Calculated properties

- interstitial carbon close to the interface of SiO2 with the (1-100) face of 4H-SiC, 1.1 Å into the amorphous SiO2 from interface 1, bonded to 1 C + 1 O at charge +2, bonded to 1 O + 2 Si at charge -2: r2SCAN (remark: one site in one model; shallow levels aren't counted; includes a wider rearrangement of the stack; the defect moves or rebonds away from this site) stable charge state at the VBM of 4H-SiC 2 e, stable charge state for EF at the 4H-SiC conduction band minimum -1 e
- an O vacancy near the interface of Al2O3 on 4H-SiC(0001), 0.8 Å into the amorphous Al2O3 from interface 1, the Si face, (0001), of 4H-SiC against Al2O3, at a site bonded to 1 Al + 1 Si: TASK (remark: one site in one model; shallow levels aren't counted; includes a wider rearrangement of the stack; a lower structure may be missing) stable charge state at the VBM of 4H-SiC 2 e, stable charge state for EF at the 4H-SiC conduction band minimum 0.00 e